Relaxed structures from a DFT study of these cases:
- tetrakis(dimethylamido)hafnium adsorbed on a full inhibitor layer of aniline (bound by aniline → C6H6N* + ½ H2; 3.3 per nm²) on bare Ru(10-10)
- the reaction [C6H5N]H* + Hf(NMe2)4 → [C6H5N]Hf(NMe2)3* + HNMe2 (Hf(NMe2)4 = tetrakis(dimethylamido)hafnium) at a full inhibitor layer of aniline (bound by aniline → C6H6N* + ½ H2; 3.3 per nm²) on bare Ru(10-10)
- the reaction Hf(NMe2)4 → C8H23HfN4* + H* (by C-H scission; Hf(NMe2)4 = tetrakis(dimethylamido)hafnium) at a full inhibitor layer of aniline (bound by aniline → C6H6N* + ½ H2; 3.3 per nm²) on bare Ru(10-10)
- the reaction Hf(NMe2)4 → Hf(NMe2)3* + NMe2* (Hf(NMe2)4 = tetrakis(dimethylamido)hafnium) at a full inhibitor layer of aniline (bound by aniline → C6H6N* + ½ H2; 3.3 per nm²) on bare Ru(10-10)
- tetrakis(dimethylamido)hafnium adsorbed on a full inhibitor layer of aniline (bound by aniline → C6H6N* + ½ H2; 3.3 per nm²), less one molecule per cell, on bare Ru(10-10)
- the reaction Hf(NMe2)4 → C8H23HfN4* + H* (by C-H scission; Hf(NMe2)4 = tetrakis(dimethylamido)hafnium) at a full inhibitor layer of aniline (bound by aniline → C6H6N* + ½ H2; 3.3 per nm²), less one molecule per cell, on bare Ru(10-10)

They can include metastable forms and reference structures, such as a clean host or a free molecule. Learned potentials proposed many of the starting structures, and made any amorphous part.

A slab (C26H42HfN7Ru64, net moment 0.6 μB), relaxed in r2SCAN+rVV10 with the first 32 atoms held:
140
Lattice="10.788 0 0 -5.394 8.5036 0 0 0 30" pbc="T T F"
Ru 0 1.063 6
Ru 2.697 1.063 6
Ru 5.394 1.063 6
Ru 8.091 1.063 6
Ru -2.697 5.315 6
Ru 0 5.315 6
Ru 2.697 5.315 6
Ru 5.394 5.315 6
Ru -1.349 3.189 6.779
Ru 1.349 3.189 6.779
Ru 4.046 3.189 6.779
Ru 6.743 3.189 6.779
Ru -4.045 7.441 6.779
Ru -1.348 7.441 6.779
Ru 1.349 7.441 6.779
Ru 4.046 7.441 6.779
Ru 1.349 1.063 8.336
Ru 4.045 1.063 8.336
Ru 6.743 1.063 8.336
Ru 9.44 1.063 8.336
Ru -1.349 5.315 8.336
Ru 1.349 5.315 8.336
Ru 4.046 5.315 8.336
Ru 6.743 5.315 8.336
Ru 0 3.189 9.114
Ru 2.697 3.189 9.114
Ru 5.394 3.189 9.114
Ru 8.091 3.189 9.114
Ru -2.697 7.441 9.114
Ru 0 7.441 9.114
Ru 2.697 7.441 9.114
Ru 5.394 7.441 9.114
Ru 0 1.07 10.7
Ru 2.699 1.069 10.717
Ru 5.39 1.059 10.708
Ru 8.092 1.066 10.7
Ru -2.703 5.316 10.7
Ru 0.003 5.314 10.704
Ru 2.689 5.302 10.701
Ru 5.393 5.312 10.698
Ru 6.733 3.185 11.437
Ru 1.364 7.443 11.446
Ru -1.348 3.179 11.471
Ru 1.342 3.174 11.5
Ru 4.025 3.202 11.501
Ru -1.352 7.44 11.45
Ru 4.045 7.441 11.495
Ru -4.031 7.456 11.484
Ru 6.799 5.301 12.944
Ru 4.029 1.026 12.998
Ru 6.665 1.059 12.957
Ru 9.385 1.053 13.008
Ru -1.327 5.333 12.958
Ru 1.344 5.356 12.982
Ru 4.064 5.354 13.032
Ru 1.357 1.049 13.074
Ru 5.391 3.214 13.719
Ru 8.051 3.162 13.719
Ru -2.641 7.367 13.729
Ru 5.459 7.389 13.748
Ru 2.667 7.471 13.729
Ru -0.032 3.225 13.79
Ru 2.692 3.279 13.804
Ru 0.012 7.424 13.776
N 0.654 0.436 14.978
C 9.049 0.971 15.18
C 4.538 5.639 15.15
C -0.346 1.367 15.282
C 8.072 2.016 15.527
C 5.388 4.445 15.457
H 5.111 6.556 15.491
H -2.285 6.36 15.588
H 3.463 8.476 15.627
H 1.366 0.349 15.7
C 2.577 4.296 15.73
C 0.059 2.605 15.843
C 4.799 3.202 15.837
C 8.495 3.354 15.828
H 6.382 4.683 15.805
N 0.076 7.559 15.759
H 7.115 1.669 15.898
C 3.351 3.088 15.87
C -0.878 3.666 15.873
C 3.264 5.602 15.934
H 1.571 4.319 16.112
H 0.956 7.847 16.181
H 1.037 2.65 16.288
H -0.59 4.64 16.252
C -2.249 7.203 16.308
H 2.939 2.204 16.353
H 5.379 2.481 16.401
H 7.84 4.007 16.392
C -0.992 7.813 16.56
N 2.902 6.465 16.805
H -4.253 6.895 17.029
C -3.316 7.422 17.184
H 0.664 5.403 17.46
C 4.513 0.172 17.673
H 9.927 0.082 17.845
H 9.386 1.768 17.826
H 5.472 0.647 17.859
H 4.542 4.521 18.098
H 2.371 4.001 18.348
C -3.199 8.304 18.251
C 9.411 0.851 18.429
C 3.425 0.426 18.486
N 0.749 5.36 18.474
H 0.789 3.228 18.566
H -1.201 4.56 18.717
H 6.064 5.155 18.728
N 8.068 0.425 18.787
H 7.312 2.392 18.781
C 1.404 4.092 18.845
H -1.093 6.335 18.834
Hf 2.536 6.871 18.883
H -4.043 8.489 18.901
C 5.019 4.922 18.993
C -0.593 5.4 19.076
H 3.53 1.113 19.32
H 10.022 1.07 19.324
C 7.393 1.517 19.449
N 4.32 6.085 19.486
H 5.059 4.117 19.748
H 6.385 1.245 19.761
H 1.55 4.088 19.926
H -0.488 5.323 20.156
H 6.037 6.991 20.33
H 0.092 8.001 20.347
H 7.933 1.853 20.35
C 5.019 6.68 20.608
N 1.719 6.747 20.823
H 4.479 7.554 20.983
C 0.562 7.521 21.212
H 5.12 5.973 21.446
H 2.979 5.279 21.633
H -0.218 6.9 21.685
C 2.133 5.905 21.92
H 0.809 8.316 21.935
H 1.318 5.237 22.255
H 2.433 6.489 22.807

A slab (C24H35HfN6Ru64, net moment 0.1 μB), relaxed in r2SCAN+rVV10 with the first 32 atoms held:
130
Lattice="10.788 0 0 -5.394 8.5036 0 0 0 30" pbc="T T F"
Ru 0 1.063 6
Ru 2.697 1.063 6
Ru 5.394 1.063 6
Ru 8.091 1.063 6
Ru -2.697 5.315 6
Ru 0 5.315 6
Ru 2.697 5.315 6
Ru 5.394 5.315 6
Ru -1.349 3.189 6.779
Ru 1.349 3.189 6.779
Ru 4.046 3.189 6.779
Ru 6.743 3.189 6.779
Ru -4.045 7.441 6.779
Ru -1.348 7.441 6.779
Ru 1.349 7.441 6.779
Ru 4.046 7.441 6.779
Ru 1.349 1.063 8.336
Ru 4.045 1.063 8.336
Ru 6.743 1.063 8.336
Ru 9.44 1.063 8.336
Ru -1.349 5.315 8.336
Ru 1.349 5.315 8.336
Ru 4.046 5.315 8.336
Ru 6.743 5.315 8.336
Ru 0 3.189 9.114
Ru 2.697 3.189 9.114
Ru 5.394 3.189 9.114
Ru 8.091 3.189 9.114
Ru -2.697 7.441 9.114
Ru 0 7.441 9.114
Ru 2.697 7.441 9.114
Ru 5.394 7.441 9.114
Ru 0.002 1.069 10.701
Ru 2.702 1.069 10.711
Ru 5.392 1.064 10.705
Ru 8.093 1.059 10.693
Ru -2.701 5.314 10.698
Ru 0.007 5.316 10.712
Ru 2.69 5.31 10.704
Ru 5.387 5.318 10.7
Ru 6.745 3.182 11.431
Ru -1.344 3.173 11.476
Ru 1.344 3.173 11.494
Ru 4.027 3.206 11.488
Ru -1.346 7.442 11.463
Ru 1.352 7.448 11.451
Ru 4.042 7.446 11.486
Ru -4.035 7.454 11.48
Ru 6.799 5.3 12.936
Ru 4.027 1.031 12.994
Ru 6.691 1.041 12.96
Ru 9.373 1.033 13.006
Ru -1.314 5.324 12.965
Ru 1.317 5.358 12.98
Ru 4.066 5.365 13.03
Ru 1.371 1.053 13.056
Ru 5.411 3.193 13.686
Ru 8.08 3.188 13.714
Ru -2.652 7.356 13.717
Ru -0.006 3.203 13.811
Ru 2.706 3.248 13.78
Ru 5.471 7.411 13.754
Ru -0.027 7.456 13.784
Ru 2.614 7.485 13.82
N 0.728 0.457 14.976
C 4.711 5.587 15.137
C 9.168 1.092 15.184
C -0.221 1.434 15.314
C 5.52 4.393 15.424
C 8.206 2.137 15.544
C 3.31 5.554 15.466
H 5.173 6.54 15.512
H 8.954 0.098 15.583
H 1.451 0.342 15.682
C 2.697 4.269 15.686
H 6.533 4.586 15.726
H -2.03 6.046 15.669
N 2.591 6.672 15.671
C 3.465 3.078 15.84
C 4.909 3.158 15.804
C -2.123 3.462 15.816
C 0.202 2.64 15.906
C -0.698 3.729 15.905
N -0.097 7.854 15.899
H 5.707 0.284 15.959
H 7.269 1.803 15.971
H 1.701 4.36 16.092
H 3.02 2.226 16.33
H -0.378 4.672 16.339
C -2.307 6.898 16.29
H 5.487 2.444 16.381
H 1.179 2.679 16.354
H 8.029 4.134 16.38
C -1.349 7.912 16.507
H 6.626 6.037 16.946
C -3.482 6.87 17.049
C 3.717 0.418 17.431
H 4.546 5.207 17.465
Hf 1.606 7.011 17.542
H 4.44 1.199 17.62
H 8.977 0.752 17.778
C -3.791 7.876 17.951
C 2.52 0.41 18.128
N 7.009 0.365 18.444
H 8.116 2.177 18.37
H 1.822 4.098 18.408
C 8.261 1.098 18.527
C 4.301 5.382 18.506
N 0.37 5.634 18.454
H -4.722 7.85 18.505
H 0.147 3.536 18.573
H -1.673 5.122 18.696
N 3.238 6.342 18.656
H 2.307 1.214 18.826
C 0.856 4.328 18.863
H 4.041 4.402 18.948
H -1.318 6.845 18.851
H 5.219 5.71 19.021
C -0.929 5.85 19.059
H 5.78 1.831 19.37
C 6.127 0.794 19.511
H 8.727 0.967 19.516
H 5.243 0.158 19.585
H 0.974 4.269 19.955
C 3.074 6.595 20.083
H -0.874 5.733 20.153
H 2.227 7.252 20.287
H 6.64 0.766 20.486
H 3.974 7.061 20.513
H 2.906 5.658 20.636

A slab (C20H36HfN6Ru64, net moment 0.2 μB), relaxed in r2SCAN+rVV10 with the first 32 atoms held:
127
Lattice="10.788 0 0 -5.394 8.5036 0 0 0 30" pbc="T T F"
Ru 0 1.063 6
Ru 2.697 1.063 6
Ru 5.394 1.063 6
Ru 8.091 1.063 6
Ru -2.697 5.315 6
Ru 0 5.315 6
Ru 2.697 5.315 6
Ru 5.394 5.315 6
Ru -1.349 3.189 6.779
Ru 1.349 3.189 6.779
Ru 4.046 3.189 6.779
Ru 6.743 3.189 6.779
Ru -4.045 7.441 6.779
Ru -1.348 7.441 6.779
Ru 1.349 7.441 6.779
Ru 4.046 7.441 6.779
Ru 1.349 1.063 8.336
Ru 4.045 1.063 8.336
Ru 6.743 1.063 8.336
Ru 9.44 1.063 8.336
Ru -1.349 5.315 8.336
Ru 1.349 5.315 8.336
Ru 4.046 5.315 8.336
Ru 6.743 5.315 8.336
Ru 0 3.189 9.114
Ru 2.697 3.189 9.114
Ru 5.394 3.189 9.114
Ru 8.091 3.189 9.114
Ru -2.697 7.441 9.114
Ru 0 7.441 9.114
Ru 2.697 7.441 9.114
Ru 5.394 7.441 9.114
Ru 0.001 1.074 10.702
Ru 2.698 1.072 10.713
Ru 5.39 1.079 10.703
Ru 8.097 1.064 10.694
Ru -2.701 5.308 10.697
Ru 0.009 5.301 10.711
Ru 2.695 5.305 10.704
Ru 5.385 5.312 10.703
Ru 6.745 3.184 11.442
Ru 1.349 7.447 11.446
Ru -1.345 3.169 11.483
Ru 1.352 3.165 11.502
Ru 4.027 3.207 11.502
Ru -1.349 7.445 11.45
Ru 4.049 7.443 11.474
Ru -4.047 7.452 11.467
Ru 6.806 5.297 12.947
Ru 9.381 1.037 13.009
Ru 4.023 1.058 13.002
Ru 6.677 1.061 12.968
Ru -1.319 5.305 12.976
Ru 1.323 5.328 12.97
Ru 4.061 5.361 13.037
Ru 1.368 1.05 13.071
Ru -0.025 7.464 13.637
Ru 5.414 3.232 13.723
Ru 8.08 3.172 13.739
Ru -2.629 7.36 13.662
Ru 5.476 7.391 13.749
Ru -0.005 3.2 13.836
Ru 2.707 3.245 13.83
Ru 2.588 7.493 13.755
N 0.735 0.411 15.007
C 9.163 1.037 15.184
C 4.628 5.606 15.211
C -0.229 1.375 15.338
C 5.489 4.445 15.492
C 3.238 5.491 15.547
H 8.925 0.038 15.557
C 8.196 2.073 15.564
N 2.466 6.597 15.615
H 5.053 6.579 15.567
H 1.493 0.345 15.69
H -2.433 6.914 15.668
C 4.94 3.173 15.845
C -2.151 3.404 15.846
C 2.689 4.195 15.802
H 6.494 4.693 15.794
H 7.246 1.717 15.941
C 0.184 2.591 15.919
C 3.498 3.02 15.891
C -0.724 3.68 15.919
H 1.518 6.354 15.898
H 4.627 0.134 16.201
H 1.707 4.241 16.244
H -0.409 4.634 16.329
H 3.098 2.136 16.378
H 5.549 2.459 16.384
H 1.16 2.623 16.372
H 7.988 4.073 16.396
C -2.694 6.885 16.772
H -3.744 6.601 16.854
H -2.062 6.064 17.15
C -1.021 8.48 17.267
N -2.421 8.131 17.421
H -0.365 7.68 17.648
H 3.528 8.022 17.635
H 4.613 0.894 17.808
H 9.611 1.08 18.082
H 4.725 5.968 18.154
C 9.471 0.05 18.425
H 0.819 4.139 18.518
H 3.303 3.724 18.615
N 5.35 7.912 18.7
Hf 1.744 0.348 18.919
C 5.175 6.505 19.004
H -0.275 2.866 19.071
N 1.768 2.366 19.177
H 6.136 6.027 19.224
H 8.826 0.07 19.318
C 0.695 3.333 19.258
H 3.86 2.244 19.414
C 3.06 2.992 19.399
H -2.218 6.271 19.624
H 4.522 6.35 19.876
H 0.659 3.808 20.25
H 3.088 3.513 20.368
C -2.104 6.778 20.587
N -2.702 8.094 20.552
H -1.025 6.826 20.806
H -2.564 6.14 21.357
C 2.845 0.279 21.816
H 2.39 1.27 21.773
H 3.906 0.405 22.083
H -3.026 8.228 22.638

A slab (C20H36HfN6Ru64, net moment 0.2 μB), relaxed in r2SCAN+rVV10 with the first 32 atoms held:
127
Lattice="10.788 0 0 -5.394 8.5036 0 0 0 30" pbc="T T F"
Ru 0 1.063 6
Ru 2.697 1.063 6
Ru 5.394 1.063 6
Ru 8.091 1.063 6
Ru -2.697 5.315 6
Ru 0 5.315 6
Ru 2.697 5.315 6
Ru 5.394 5.315 6
Ru -1.349 3.189 6.779
Ru 1.349 3.189 6.779
Ru 4.046 3.189 6.779
Ru 6.743 3.189 6.779
Ru -4.045 7.441 6.779
Ru -1.348 7.441 6.779
Ru 1.349 7.441 6.779
Ru 4.046 7.441 6.779
Ru 1.349 1.063 8.336
Ru 4.045 1.063 8.336
Ru 6.743 1.063 8.336
Ru 9.44 1.063 8.336
Ru -1.349 5.315 8.336
Ru 1.349 5.315 8.336
Ru 4.046 5.315 8.336
Ru 6.743 5.315 8.336
Ru 0 3.189 9.114
Ru 2.697 3.189 9.114
Ru 5.394 3.189 9.114
Ru 8.091 3.189 9.114
Ru -2.697 7.441 9.114
Ru 0 7.441 9.114
Ru 2.697 7.441 9.114
Ru 5.394 7.441 9.114
Ru 0.001 1.074 10.702
Ru 2.698 1.073 10.713
Ru 5.39 1.079 10.702
Ru 8.098 1.063 10.693
Ru -2.701 5.308 10.696
Ru 0.009 5.302 10.71
Ru 2.695 5.306 10.704
Ru 5.385 5.313 10.703
Ru 6.745 3.184 11.441
Ru -1.349 7.445 11.45
Ru 1.35 7.447 11.446
Ru -1.345 3.17 11.483
Ru 1.352 3.164 11.503
Ru 4.027 3.207 11.501
Ru 4.048 7.443 11.475
Ru -4.046 7.452 11.467
Ru 6.807 5.298 12.947
Ru 9.381 1.037 13.009
Ru 4.023 1.057 13.001
Ru 6.677 1.06 12.968
Ru -1.319 5.307 12.976
Ru 1.324 5.33 12.969
Ru 4.062 5.361 13.037
Ru 1.368 1.049 13.071
Ru -0.025 7.464 13.638
Ru 5.415 3.231 13.72
Ru 8.08 3.173 13.737
Ru -2.629 7.36 13.664
Ru 5.476 7.391 13.748
Ru -0.004 3.2 13.837
Ru 2.707 3.244 13.828
Ru 2.588 7.494 13.758
N 0.736 0.41 15.007
C 9.163 1.038 15.184
C 4.631 5.604 15.211
C -0.228 1.376 15.333
C 5.49 4.442 15.49
C 3.24 5.492 15.547
H 8.926 0.039 15.56
C 8.197 2.076 15.562
N 2.471 6.599 15.62
H 5.057 6.576 15.565
H 1.489 0.343 15.695
H -2.528 6.893 15.706
C 4.939 3.171 15.842
C -2.148 3.407 15.843
C 2.689 4.196 15.797
H 6.495 4.689 15.793
H 7.247 1.721 15.942
C 0.186 2.592 15.918
C 3.498 3.02 15.887
C -0.722 3.68 15.922
H 1.524 6.358 15.904
H 4.604 0.087 16.188
H 1.708 4.242 16.239
H -0.408 4.633 16.336
H 3.098 2.136 16.374
H 5.547 2.453 16.378
H 1.162 2.622 16.37
H 7.991 4.079 16.389
C -2.751 6.892 16.817
H -3.803 6.625 16.935
H -2.119 6.072 17.198
C -1.04 8.464 17.26
N -2.445 8.149 17.433
H -0.398 7.66 17.656
H 3.534 8.145 17.683
H 4.619 0.886 17.776
H 9.642 1.208 18.068
H 4.711 6.091 18.269
C 9.482 0.196 18.453
H 0.899 4.233 18.508
H 3.373 3.8 18.567
N 5.347 8.047 18.762
Hf 1.769 0.434 18.94
H -0.198 2.972 19.082
C 5.145 6.654 19.111
N 1.842 2.456 19.165
H 8.832 0.265 19.339
C 0.778 3.432 19.254
H 3.938 2.32 19.357
C 3.142 3.073 19.358
H 6.092 6.174 19.379
H -2.214 6.355 19.65
H 4.465 6.541 19.968
H 0.757 3.913 20.244
H 3.195 3.597 20.325
C -2.098 6.862 20.613
N -2.669 8.191 20.572
H -1.021 6.892 20.838
H -2.573 6.233 21.382
C 2.921 0.389 21.823
H 2.493 1.393 21.774
H 3.99 0.489 22.068
H -2.95 8.366 22.663

A slab (C20H36HfN6Ru64, net moment 0.1 μB), relaxed in r2SCAN+rVV10 with the first 32 atoms held:
127
Lattice="10.788 0 0 -5.394 8.5036 0 0 0 30" pbc="T T F"
Ru 0 1.063 6
Ru 2.697 1.063 6
Ru 5.394 1.063 6
Ru 8.091 1.063 6
Ru -2.697 5.315 6
Ru 0 5.315 6
Ru 2.697 5.315 6
Ru 5.394 5.315 6
Ru -1.349 3.189 6.779
Ru 1.349 3.189 6.779
Ru 4.046 3.189 6.779
Ru 6.743 3.189 6.779
Ru -4.045 7.441 6.779
Ru -1.348 7.441 6.779
Ru 1.349 7.441 6.779
Ru 4.046 7.441 6.779
Ru 1.349 1.063 8.336
Ru 4.045 1.063 8.336
Ru 6.743 1.063 8.336
Ru 9.44 1.063 8.336
Ru -1.349 5.315 8.336
Ru 1.349 5.315 8.336
Ru 4.046 5.315 8.336
Ru 6.743 5.315 8.336
Ru 0 3.189 9.114
Ru 2.697 3.189 9.114
Ru 5.394 3.189 9.114
Ru 8.091 3.189 9.114
Ru -2.697 7.441 9.114
Ru 0 7.441 9.114
Ru 2.697 7.441 9.114
Ru 5.394 7.441 9.114
Ru 0.001 1.069 10.696
Ru 2.709 1.074 10.711
Ru 5.391 1.068 10.695
Ru 8.095 1.06 10.684
Ru -2.697 5.311 10.697
Ru 0.009 5.306 10.704
Ru 2.689 5.307 10.706
Ru 5.388 5.317 10.699
Ru 6.744 3.187 11.447
Ru -1.34 3.169 11.478
Ru 1.35 3.162 11.497
Ru 4.035 3.215 11.5
Ru -1.339 7.441 11.453
Ru 1.341 7.44 11.46
Ru 4.046 7.442 11.48
Ru -4.046 7.45 11.468
Ru 6.72 1.045 12.915
Ru 1.315 5.328 12.938
Ru 6.792 5.302 12.941
Ru 9.38 1.046 13.009
Ru 4.002 1.054 12.97
Ru -1.311 5.305 12.955
Ru 1.362 1.054 13.064
Ru 4.039 5.367 13.068
Ru -2.667 7.351 13.64
Ru 8.095 3.204 13.74
Ru 5.472 7.394 13.746
Ru 0.002 3.204 13.843
Ru 2.705 3.213 13.824
Ru 5.427 3.263 13.758
Ru -0.047 7.46 13.837
Ru 2.618 7.5 13.766
H 5.503 1.566 14.14
N 0.709 0.405 14.997
C 9.137 1.047 15.185
C -0.248 1.372 15.33
C 4.622 5.628 15.268
H 1.42 6.057 15.412
C 5.516 4.498 15.537
C 3.242 5.433 15.515
H 8.884 0.062 15.602
C 8.211 2.124 15.553
N 2.338 6.485 15.611
H 5.007 6.624 15.581
H 1.46 0.346 15.678
C -0.056 8.429 15.673
H 4.556 0.66 15.834
C -2.104 3.442 15.839
C 2.717 4.133 15.764
H 6.517 4.77 15.835
H -2.376 7.55 15.796
H 6.333 0.309 15.941
C 0.197 2.57 15.919
C 3.565 2.995 15.879
C 5.001 3.217 15.889
C -0.673 3.685 15.928
H 7.265 1.829 15.975
H -1.997 5.846 16.122
N -0.318 7.107 16.051
H 1.762 4.168 16.257
H 3.181 2.121 16.397
H 1.179 2.572 16.36
H 8.039 4.09 16.421
H -0.32 4.611 16.365
C -1.715 6.861 16.376
H 5.621 2.543 16.468
H -1.924 7.049 17.437
H 5.013 8.204 17.474
H 4.109 0.788 17.75
H 4.362 6.582 17.75
Hf 1.358 7.083 17.661
H 9.074 1.65 18.114
C 4.364 7.604 18.136
N 3.025 8.145 18.219
H 3.457 4.811 18.5
N 1.399 5.265 18.569
C 8.461 0.991 18.748
H 2.403 3.408 18.659
C 4.439 0.648 18.777
H 7.458 1.417 18.802
H -0.034 3.718 18.764
H -0.686 5.361 18.869
N 0.064 8.137 18.867
C 2.534 4.458 18.963
H 4.795 1.625 19.144
C 0.17 4.733 19.134
H 4.847 7.581 19.125
H 3.554 0.388 19.382
H 8.9 1.012 19.758
H 2.674 4.466 20.055
H 0.221 4.684 20.232
C 0.414 7.935 20.269
H 1.201 7.184 20.381
H 6.176 0.361 20.729
H -0.456 7.598 20.851

A slab (C20H36HfN6Ru64, net moment 0.2 μB), relaxed in r2SCAN+rVV10 with the first 32 atoms held:
127
Lattice="10.788 0 0 -5.394 8.5036 0 0 0 30" pbc="T T F"
Ru 0 1.063 6
Ru 2.697 1.063 6
Ru 5.394 1.063 6
Ru 8.091 1.063 6
Ru -2.697 5.315 6
Ru 0 5.315 6
Ru 2.697 5.315 6
Ru 5.394 5.315 6
Ru -1.349 3.189 6.779
Ru 1.349 3.189 6.779
Ru 4.046 3.189 6.779
Ru 6.743 3.189 6.779
Ru -4.045 7.441 6.779
Ru -1.348 7.441 6.779
Ru 1.349 7.441 6.779
Ru 4.046 7.441 6.779
Ru 1.349 1.063 8.336
Ru 4.045 1.063 8.336
Ru 6.743 1.063 8.336
Ru 9.44 1.063 8.336
Ru -1.349 5.315 8.336
Ru 1.349 5.315 8.336
Ru 4.046 5.315 8.336
Ru 6.743 5.315 8.336
Ru 0 3.189 9.114
Ru 2.697 3.189 9.114
Ru 5.394 3.189 9.114
Ru 8.091 3.189 9.114
Ru -2.697 7.441 9.114
Ru 0 7.441 9.114
Ru 2.697 7.441 9.114
Ru 5.394 7.441 9.114
Ru 0.001 1.071 10.698
Ru 2.708 1.075 10.716
Ru 5.387 1.073 10.68
Ru 8.092 1.06 10.69
Ru -2.698 5.309 10.7
Ru 0.005 5.304 10.704
Ru 2.691 5.308 10.706
Ru 5.39 5.319 10.699
Ru 6.746 3.189 11.446
Ru -1.342 3.17 11.482
Ru 1.352 3.166 11.496
Ru 4.035 3.216 11.496
Ru -1.338 7.444 11.454
Ru 1.334 7.442 11.459
Ru 4.048 7.447 11.483
Ru -4.046 7.45 11.47
Ru 6.709 1.039 12.889
Ru 1.318 5.328 12.938
Ru 6.79 5.298 12.943
Ru 4.015 1.061 12.969
Ru 9.381 1.055 13.02
Ru -1.317 5.297 12.957
Ru 1.366 1.059 13.058
Ru 4.037 5.373 13.068
Ru -2.663 7.353 13.635
Ru 5.47 7.403 13.749
Ru 0.014 3.205 13.844
Ru 2.715 3.211 13.814
Ru 8.106 3.2 13.795
Ru 5.407 3.257 13.754
Ru -0.041 7.473 13.81
Ru 2.616 7.509 13.756
H 6.61 2.116 14.336
N 0.739 0.414 14.995
C 9.186 1.096 15.225
C -0.195 1.401 15.339
C 4.655 5.642 15.276
H 1.449 6.089 15.416
C 5.535 4.498 15.528
C 3.271 5.46 15.504
C 5.338 0.033 15.584
H 8.925 0.108 15.622
N 2.369 6.515 15.61
H 5.051 6.633 15.589
H 1.495 0.343 15.67
H 4.537 0.754 15.711
C 8.301 2.179 15.656
C 2.736 4.16 15.742
H 6.321 0.449 15.836
H 6.544 4.752 15.82
H -2.354 7.599 15.776
C 0.277 2.593 15.919
C 3.575 3.018 15.88
C 5.006 3.22 15.884
C -2.006 3.502 15.871
C -0.57 3.727 15.923
N -0.284 7.223 16.026
H -1.924 5.916 16.14
H 7.391 1.893 16.163
H 1.784 4.206 16.24
H 1.264 2.579 16.345
H -0.201 4.655 16.343
H 3.18 2.15 16.401
H -2.636 4.17 16.449
C -1.67 6.944 16.368
H 5.621 2.535 16.454
H -1.88 7.152 17.425
H 5.052 8.277 17.501
Hf 1.384 7.162 17.636
H 4.173 0.876 17.688
H 4.387 6.651 17.712
C 4.391 7.659 18.133
H 9.128 1.707 18.19
N 3.055 8.207 18.22
H 3.465 4.897 18.476
N 1.406 5.346 18.547
H 2.414 3.493 18.644
C 4.463 0.727 18.725
C 8.5 1.033 18.794
H -0.021 3.796 18.751
H -0.68 5.437 18.848
N 0.093 8.224 18.838
H 7.501 1.468 18.852
C 2.544 4.544 18.943
H 4.8 1.702 19.116
C 0.178 4.814 19.116
H 4.862 7.597 19.127
H 3.559 0.456 19.296
H 8.928 1.015 19.809
H 2.687 4.559 20.035
H 0.23 4.771 20.214
C 0.415 8.02 20.246
H 1.216 7.286 20.37
H 6.146 0.451 20.719
H -0.46 7.662 20.808
